DFT results

Q: What does r2SCAN meta-GGA give for monoclinic LiGaVO4 (space group C2/c, #15)?
A: The net spin moment is 0.00 Bohr magnetons per atom.

Q: What does DFT (PBE) give for rhombohedral Ta3Co8Al (space group R3m, #160) (at 15 GPa)?
A: The net spin moment is 0.16 Bohr magnetons per atom.

Q: What does DFT (PBE) give for tetragonal PbVO3 (space group P4mm, #99) (spins alternating (001) planes)?
A: The net spin moment is 0.00 Bohr magnetons per atom.

Task: estimate the DFT (PBEsol) result for hexagonal TiMn6Al3As3 (space group P-6m2, #187).
Answer: net spin moment 0.89 Bohr magnetons per atom

Q: What does DFT (PBE) give for cubic Ni7Au6Ge2 (space group Fd-3m, #227)?
A: The net spin moment is 0.00 Bohr magnetons per atom.

Task: estimate the DFT (PBE) result for Y2FeAlO6 (space group P4/mmm) (at 12 GPa).
Answer: net spin moment 0.15 Bohr magnetons per atom

Task: estimate the DFT (PBEsol) result for trigonal MnWSb2 (space group P-3m1, #164) (at 1.5 GPa) (remark: doubtful: it relaxed to a cell whose proportions differ from the given one's by over 8%).
Answer: net spin moment 0.00 Bohr magnetons per atom

Q: What does LAK give for Mn4Ir3RhSi4 (space group Pm) (-2.4% uniaxial strain along [010])?
A: The net spin moment is 1.28 Bohr magnetons per atom.